First-principles data

HISS gives an interstitial O2 molecule in amorphous In-Ga oxide (In:Ga = 1:5) (at a site beside a void where it rests at charge 0 as a triplet O2 molecule, with O bonded to no metal, and O bonded to no metal) (remark: a learned potential made the glass; not checked against measurements, and a related check on crystals missed; one site in one model; includes a lasting rearrangement of the glass) an effective correlation energy U_eff of 0.49 eV.
r2SCAN gives an O atom (bonded to 1 In, 1 Ga and 1 Zn; 3.47 Å from the defect) at an O vacancy holding one H (charge -1; as H on metal; the missing O was bonded to 2 In and 2 Zn; nearest metals In at 2.0 Å, Zn at 2.0 Å, In at 2.5 Å, Zn at 2.8 Å and Ga at 3.6 Å) in am-InGaZnO$_{4}$ (remark: not checked against measurements; a learned potential made the glass; it may ionize in a larger cell; metals trap two of the electrons, and in HSE06 such forms are almost never as stable as charge +1; without the cell's charged background, about 0.2 eV higher per unit of positive charge; with the core hole its sign may differ) an initial-state O 1s core-level binding energy shift relative to the O average in the defect-free film of -0.14 eV and a ΔE$_{B}$(O 1s, initial state) with respect to the same site in the defect-free cell of 0.10 eV.
a collision-limit estimate on ωB97M(2)//PBE0-D3(BJ) predicts that the gas-phase reaction GeH(NMe2)3 → GeH(NMe2)2 + NMe2 (remark: not checked against measurements) has an upper limit of log10 k∞ (k∞ in s⁻¹) at 200 °C of -14.2, an upper limit of log10 k∞ (k∞ in s⁻¹) at 300 °C of -8.1 and an upper limit of log10 k∞ (k∞ in s⁻¹) at 400 °C of -3.9.
a collision-limit estimate on ωB97M-V//PBE0-D3(BJ) predicts that the gas-phase reaction LaCl3(OMe2) → LaCl3 + Me2O (remark: not checked against measurements) has an upper limit of log10 k∞ (k∞ in s⁻¹) at 200 °C of 5.1, an upper limit of log10 k∞ (k∞ in s⁻¹) at 300 °C of 7.3 and an upper limit of log10 k∞ (k∞ in s⁻¹) at 400 °C of 8.8.
harmonic transition-state theory on optB88-vdW//rev-vdW-DF2 predicts that the surface step CO$_{2}$(ads) → CO(ads) + O(ads) on CsCl-structured RuSi(110) with mixed Ru/Si termination (remark: the same calculation in rev-vdW-DF2 missed its lab check on barriers) has a base-10 logarithm of the forward reaction rate constant in s⁻¹ at 200 °C of 7.9, a base-10 logarithm of the forward reaction rate constant in s⁻¹ at 300 °C of 8.3, a base-10 logarithm of the forward reaction rate constant in s⁻¹ at 400 °C of 8.6, a log10 of the reverse rate coefficient in s⁻¹ per surface site at 300 °C, for unit coverages of the reacting species of 0.7 and a log10 of the reaction probability per incident gas molecule at 300 °C of -3.8.
LAK + Boltzmann transport with a constant mean free path predicts that A15 Nb$_{3}$Sb (r2SCAN structure) (remark: not checked against measurements) has an orbital MR (B ⊥ I, Bλ = 100 T nm, three-axis average) of 6.0 %, an orbital MR (B ⊥ I, Bλ = 1000 T nm, three-axis average) of 110 %, a longitudinal orbital MR (three-axis average, field × mean free path = 100 T nm) of 1.9 % and a longitudinal orbital MR (three-axis average, field × mean free path = 1000 T nm) of 22 %.
r2SCAN gives one F atom replacing one O atom in amorphous In-Ga-Zn oxide (In:Ga:Zn atomic ratio 1:3:2) (at an O site originally bonded to Ga at 1.87 Å, In at 2.07 Å, In at 2.07 Å, Fermi level at the conduction band minimum, against ½F2 and ½O2) (remark: a learned potential made the glass; not checked against measurements; one site in one model; the ion has left its site, so it's more like an interstitial near a neutral vacancy) an energy required to form the defect in charge state -1 of 0.26 eV.
LC-ωPBE-D3(BJ)/SMD//B3LYP-D4 gives aqueous Si-Ge scission with OH⁻ as the etching species (SiH$_{2}$(GeH$_{3}$)-GeH$_{3}$ cluster for SiGe) (3 further explicit waters, etchant at 1 mol/L, associative path) (remark: this method missed its lab check) a ΔG of the reactant complex vs. separated reactants (25 °C) of 30.1 kJ/mol, a ΔG of TS1 for Si-O bond formation at 25 °C with respect to the separate reactants of 58.8 kJ/mol, a free-energy difference at 25 °C (first intermediate, an adduct, minus separated reactants) of 39.5 kJ/mol, a ΔG(separated reactants → Int2) at 25 °C, with the bond cleaved and a new substituent on the central atom of 38.1 kJ/mol, a free energy of the third activated complex (H transfer) relative to the sum of the individual reactant free energies at 25 °C of 40.4 kJ/mol and a ΔG$_{PC}$ relative to isolated reactants (T = 25 °C) of -50.9 kJ/mol.
r2SCAN+rVV10 predicts that MoCl5 adsorbed on a full inhibitor layer of bis(dimethylamino)dimethylsilane (bound by SiMe2(NMe2)2 + 2 H* → SiC4H13N* + C2H7N; 2.0 per nm²) on amorphous WO$_{3}$ with an OH density of 4.1 nm⁻², as a model of native W oxide (1.46 nm² cell) (remark: one patch of a glass that a learned potential made) has a smallest separation between an Cl atom of the molecule and an H atom of an inhibitor of 2.67 Å, a vertical distance of the precursor's Mo above the undisturbed layer's highest heavy atom of 1.8 Å and a Bader charge of the adsorbate of -0.07 e.
transition-state theory on rev-vdW-DF2//r2SCAN+rVV10 gives the reaction O-H* + MoCl5 → O-MoCl4* + HCl at a full inhibitor layer of butanoic acid (bound by nPrCOOH + OH* → C4H7O2* + H2O; 3.4 per nm²), less one molecule per cell, on a-SiO$_{2}$ slab with 4.1 surface OH per nm² (1.45 nm² cell, gas at 10 Pa) (remark: not checked against measurements; an unconfirmed saddle; one patch of a glass that a learned potential made; the separated products may be too high; the slab has a lower form; with estimated vibrations) a log10 of the net rate per site in s⁻¹ at 250 °C, ignoring competing reactions of -0.2, a log10 of the net rate per site in s⁻¹ at 400 °C, ignoring competing reactions of -0.3 and a log10 of the net rate per site in s⁻¹ at 550 °C, ignoring competing reactions of -0.4.
PBEsol + Boltzmann transport with a constant mean free path predicts that YRhGe [Pnma] (r2SCAN structure, axes b < a < c) (remark: not checked against measurements) has an orbital MR (B ⊥ I, Bλ = 100 T nm, three-axis average) of 0.75 %, an orbital MR (B ⊥ I, Bλ = 1000 T nm, three-axis average) of 23 %, a longitudinal orbital MR (three-axis average, field × mean free path = 100 T nm) of 0.40 % and a longitudinal orbital MR (three-axis average, field × mean free path = 1000 T nm) of 12 %.
rev-vdW-DF2//r2SCAN+rVV10 gives the reaction Hf* + 4 F* + 4 CH4(g) → Hf vacancy + Hf(CH3)4(g) + 4 HF(g) at a top Hf atom (originally bonded to 5 F and 1 O) on amorphous HfO$_{2}$ surface with an F coverage of 6.7 nm⁻² (1.19 nm² cell) (remark: r2SCAN+rVV10 missed its lab check on which materials etch; one patch of a glass that a learned potential made; the surface is metastable, as it has a lower form) an overall energy of reaction per atom etched of 13.02 eV.
LDA on r2SCAN+rVV10 geometries predicts that an unsupported (0001) nanosheet of 7 cation layers taken from the wurtzite polymorph of ZnO (P6_3mc) (bare) (remark: not checked against measurements; unsure, as the film's gap is nearly or fully closed in r2SCAN+rVV10; includes the effect of the field from its faces' net charge) has a surface excess energy per unit area relative to the parent crystal, averaged over both sides of 1.781 J/m² and an E − E$_{bulk}$(wurtzite, P63mc) of 287.1 meV per cation.
r2SCAN+rVV10 gives a regular near-interface Ge-Ge bond in a nitrided-GeO$_{2}$/Ge(001) stack (1.1 Å into the Ge from interface 2, total charge 0, reaction: among the atoms of Ge-Ge + HF, a step that breaks Ge-Ge and F-H and forms Ge-H, Ge-H and Ge-F) (remark: one path at one site in one model; not checked against measurements) a reaction energy (negative = exothermic) of 0.55 eV.
r2SCAN predicts that Cl substitution for Ti at the (113) TB of C54 TiSi$_{2}$ (one solute atom per 0.72 nm², with a the shortest axis and c the longest) (remark: not checked against measurements; the solute relaxes over 1 Å off that site) has a min E$_{seg}$ vs. substitutional solute in bulk TiSi$_{2}$ (E$_{seg}$ < 0: segregation favored) of -3.09 eV.
ωB97M-V//r2SCAN+rVV10 predicts that tetrakis(tert-butoxo)hafnium adsorbed on hydroxylated monoclinic ZrO2(-111), with 4.5 bridging OH per nm² (1.33 nm² cell) (remark: not checked against measurements; includes a rearrangement of the surface) has an E$_{ads}$ of the molecule (negative = bound) of -2.95 eV.